formula; system; method; remark; stable charge q between the valence and conduction band edges of a-InGaZnO4 [e]
model 2 of the a-SiO2/a-InGaZnO4 interface with a nearby oxygen vacancy; 5.7 Å into the amorphous SiO2 from interface 2; HSE06 hybrid DFT; "one site in one model; shallow levels aren't counted; includes a wider rearrangement of the stack"; 2